First-principles data

r²SCAN+rVV10 run on bare cubic TaN(100), distorted, inhibitor layer of ethanol (bound by EtOH → C2H5O* + ½ H2), 1.54 nm² cell, 0.6 molecules per nm² (remark: its electronic state is in doubt) finished: mean O-Ta bond length to the surface = 1.93 Å, average Bader partial charge of the largest surface-bound fragment of a molecule = -0.62 e, dipole moment change per cell with respect to the uninhibited surface (positive end outward = positive) = 0.17 e Å